Computed values

orthorhombic La3TiO4Cl5 (Pnma), under biaxial strain of -3% in the (100) plane, other dimensions fixed by r²SCAN -> effective mass of electrons 2.14 m0
413 MAX phase Ti4AlN3, +2% (10-10) biaxial strain by r²SCAN -> cell length c 23.86 Å, density ρ 4.666 g/cm³, mean nearest-neighbour distance 2.184 Å, shortest N nearest-neighbour distance 2.063 Å, longest center-to-vertex distance in the N coordination polyhedron 2.159 Å, out-of-plane strain ε⊥ for the (10-10) orientation -1.014 % [measured: unstrained Ti4AlN3 (413 MAX phase, P63/mmc): density 4.7 g/cm³; unstrained Ti4AlN3 (P63/mmc): a = 2.99, c = 23.37 Å]
orthorhombic Ti2Ru7 (Fmmm), ε_[001] = +0.5%, uniaxial by r²SCAN -> longest center-to-vertex distance in the Ti coordination polyhedron 3.227 Å, mean lateral strain ε_lat -0.167 %
rhombohedral Nb2TiZr2N5 (R3m), using the Cr2TiZr2N5 cell parameters by r²SCAN -> calculated energy gap 0.00 eV